Computed values

Li2MnSiO4(CO3) in P21/m was studied in r²SCAN+U, where its hole mass (along b) equals 1.4 m_e and its hole mass (at 7° from a) equals 20 m_e.

Sr₃NiGe₂O₈ in #164 was studied in r²SCAN+U, where its hole mass (in the ab plane) equals 1.6 m_e and its hole mass (along c) equals 40 m_e.

Pb₄Y₃BiO₁₄ (lead yttrium bismuth oxide) in #166 was studied in DFT (r2SCAN), where its hole mass (in the ab plane) equals 3.8 m_e and its hole mass (along c) equals 0.81 m_e.

Within r²SCAN+rVV10, C₁₆H₁₂O in #2 is found to have a hole mass (at 9° from a) of 3.4 m_e, a hole mass (at 7° from the normal to the ab plane) of 4.0 m_e and a hole mass (at 7° from the normal to the ac plane) of 7.0 m_e.

Within r²SCAN+rVV10, C₂₀H₃₀Br₂Th in #42 is found to have a hole mass (along b) of 3.6 m_e and a hole mass (along a) of 4.1 m_e.

Within r²SCAN+U, La4Ni3O8 in I4/mmm is found to have a hole mass (in the ab plane) of 5.9 m_e.

CuMgSi2O6 in C2/c was studied in DFT (r2SCAN), where its hole mass (along b) equals 8.2 m_e and its hole mass (along [10−1]) equals 26 m_e.

K₄HgSb₂ (potassium mercury antimonide) in #166 was studied in r²SCAN+rVV10, where its hole mass (in the ab plane) equals 2.5 m_e and its hole mass (along c) equals 6.2 m_e.